Simulation summary

hafnium zirconate (HfZrO4) (Pc, monoclinic), silicon substituting for hafnium adjacent to nitrogen substituting for oxygen, polar orthorhombic phase, Hf and Zr in alternate (001) planes, charge +2, spin 1/2, on the O site with 2 Hf and 2 Zr at a mean 2.19 Å, about C1 symmetry, nucleus: O with 1 Hf at 2.07 Å and 2 Zr at 2.11 to 2.18 Å, 2.51 Å from the atom with the most spin
functional: r2SCAN on HSE06 geometries
quadrupole coupling eQVzz/h of ¹⁷O: 1.02 MHz
net spin on the atom (in its Voronoi cell): 0.064 electrons

monoclinic hafnium dioxide, tantalum substituting for hafnium adjacent to carbon substituting for oxygen, charge 0, spin 1/2, on the O site with 4 Hf at a mean 2.20 Å, about C1 symmetry, nucleus: O with 4 Hf at 2.14 to 2.23 Å, 2.75 Å from the atom with the most spin
functional: r2SCAN on HSE06 geometries
remark: this charge is never the stable one
quadrupole coupling eQVzz/h of ¹⁷O: -0.69 MHz
net spin on the atom (in its Voronoi cell): 0.020 electrons

monoclinic zirconium oxide (P21/c, monoclinic), vacant oxygen site adjacent to aluminum substituting for zirconium, charge +2, spin 1/2, on the O site with 3 Zr at a mean 2.09 Å, about C1 symmetry, nucleus: O with 3 Zr at 2.07 to 2.16 Å, 2.76 Å from the atom with the most spin
functional: r2SCAN on HSE06 geometries
quadrupole coupling eQVzz/h of ¹⁷O: -0.99 MHz
net spin on the atom (in its Voronoi cell): 0.024 electrons

tetragonal germanium oxide, chromium substituting for germanium, charge -1, spin 3/2, about D2h symmetry, nucleus: O with 3 Ge at 1.86 to 1.92 Å, 3.46 Å from the atom with the most spin, mean of 4 alike
functional: r2SCAN on HSE06 geometries
quadrupole coupling eQVzz/h of ¹⁷O: 7.78 MHz
net spin on the atom (in its Voronoi cell): 0.002 electrons

c-indium sesquioxide, nitrogen substituting for oxygen adjacent to nitrogen substituting for oxygen, charge +2, spin 1, about C2 symmetry, nucleus: O with 4 In at 2.13 to 2.25 Å, 3.5 Å from the atom with the most spin, mean of 2 alike
functional: r2SCAN on HSE06 geometries
quadrupole coupling eQVzz/h of ¹⁷O: 1.70 MHz
net spin on the atom (in its Voronoi cell): 0.012 electrons

beta-gallia, bromine substituting for oxygen, charge +2, spin 1/2, on the O site with 3 Ga at a mean 1.91 Å, about C1 symmetry, nucleus: O with 3 Ga at 1.85 to 1.92 Å, 2.82 Å from the atom with the most spin
functional: r2SCAN on HSE06 geometries
remark: this charge is never the stable one
quadrupole coupling eQVzz/h of ¹⁷O: 6.59 MHz
net spin on the atom (in its Voronoi cell): 0.036 electrons

sapphire (aluminium oxide), nitrogen substituting for oxygen adjacent to gallium substituting for aluminum, charge 0, spin 1/2, about C1 symmetry, nucleus: O with 4 Al at 1.87 to 2.03 Å, 2.69 Å from the atom with the most spin
functional: r2SCAN on HSE06 geometries
quadrupole coupling eQVzz/h of ¹⁷O: 2.29 MHz
net spin on the atom (in its Voronoi cell): 0.045 electrons

hexagonal lanthanum(III) oxide, iron substituting for lanthanum, charge 0, spin 5/2, about C3v symmetry, nucleus: O with 1 Fe at 1.93 Å and 3 La at 2.37 Å, 1.93 Å from the atom with the most spin
functional: r2SCAN on HSE06 geometries
quadrupole coupling eQVzz/h of ¹⁷O: -2.16 MHz
net spin on the atom (in its Voronoi cell): 0.208 electrons

monoclinic indium gallium zinc oxide (InGaZnO4) (P2/m, monoclinic), vacant indium site adjacent to nitrogen substituting for oxygen, Ga and Zn ordered in rows, charge +1, spin 1/2, on the In site with 6 O at a mean 2.19 Å and the O site with 1 Ga and 3 In at a mean 2.15 Å, about C1 symmetry, nucleus: O with 1 N at 1.37 Å and 2 In at 2.21 to 2.26 Å, 1.37 Å from the atom with the most spin
functional: r2SCAN on HSE06 geometries
quadrupole coupling eQVzz/h of ¹⁷O: -10.7 MHz
net spin on the atom (in its Voronoi cell): 0.136 electrons

hafnon (hafnium orthosilicate), titanium substituting for hafnium adjacent to phosphorus substituting for silicon, charge -2, spin 1/2, about C1 symmetry, nucleus: O with 1 Si at 1.62 Å, 1 Ti at 2.11 Å and 1 Hf at 2.21 Å, 2.11 Å from the atom with the most spin
functional: r2SCAN on HSE06 geometries
remark: the sign means little, as η is near 1
quadrupole coupling eQVzz/h of ¹⁷O: 2.53 MHz

alpha-quartz silicon dioxide, interstitial copper atom adjacent to gallium substituting for silicon, charge -1, spin 1/2, about C1 symmetry, nucleus: O with 1 Si at 1.60 Å, 1 Ga at 1.85 Å and 1 Cu at 1.96 Å, 1.96 Å from the atom with the most spin
functional: r2SCAN on HSE06 geometries
remark: this charge is never the stable one; the sign means little, as η is near 1
quadrupole coupling eQVzz/h of ¹⁷O: -3.90 MHz

magnesia (MgO), sodium substituting for magnesium, charge 0, spin 1/2, about Cs symmetry, nucleus: O with 5 Mg at 2.02 to 2.12 Å and 1 Na at 2.21 Å, 3.09 Å from the atom with the most spin
functional: r2SCAN on HSE06 geometries
remark: HSE06, which gave the structure, may spread the hole too far; its structure isn't quite that of the measured centre; the sign means little, as η is near 1
quadrupole coupling eQVzz/h of ¹⁷O: -1.43 MHz

ZrSiO4 (I41/amd), Al on Si's site next to Al on Si's site, charge -1, spin 1/2, about Cs symmetry, nucleus: O with 1 Al at 1.73 Å and 2 Zr at 2.05 to 2.20 Å, 2.78 Å from the atom with the most spin, mean of 2 alike
functional: PBEsol on HSE06 geometries
remark: this charge is never the stable one; the sign means little, as η is near 1
quadrupole coupling eQVzz/h of ¹⁷O: 0.07 MHz

cubic yttrium(III) oxide (Ia-3, cubic), fluorine substituting for oxygen adjacent to calcium substituting for yttrium, charge -1, spin 1/2, on the Y site with 6 O at a mean 2.28 Å, about C1 symmetry, nucleus: O with 4 Y at 2.21 to 2.30 Å, 4.55 Å from the atom with the most spin
functional: PBEsol on HSE06 geometries
remark: the sign means little, as η is near 1
quadrupole coupling eQVzz/h of ¹⁷O: -1.07 MHz

gallium(III) phosphide (GaP), oxygen substituting for phosphorus adjacent to magnesium substituting for gallium, charge -1, spin 1/2, about Cs symmetry, nucleus: O with 2 Ga at 1.94 Å and 1 Mg at 2.00 Å, part of the defect, 2.89 Å from the atom with the most spin
functional: r2SCAN on HSE06 geometries
quadrupole coupling eQVzz/h of ¹⁷O: -5.36 MHz
net spin on the atom (in its Voronoi cell): 0.095 electrons

anatase titania (I41/amd, tetragonal), yttrium substituting for titanium adjacent to nitrogen substituting for oxygen, charge -1, spin 1/2, about C2v symmetry, nucleus: O with 3 Ti at 1.92 to 1.98 Å, 2.93 Å from the atom with the most spin, mean of 2 alike
functional: r2SCAN on HSE06 geometries
remark: this charge is never the stable one
quadrupole coupling eQVzz/h of ¹⁷O: -1.51 MHz
net spin on the atom (in its Voronoi cell): -0.002 electrons